{"compound": "MgScCuZn", "space_group": "F-43m", "method": "r²SCAN", "remark": "without LO-TO splitting", "highest optical phonon frequency at Γ [cm⁻¹]": 269}
{"compound": "Ru7Ir", "space_group": "Cmm2", "method": "GGA-PBEsol", "remark": "without LO-TO splitting", "highest optical phonon frequency at Γ [cm⁻¹]": 262}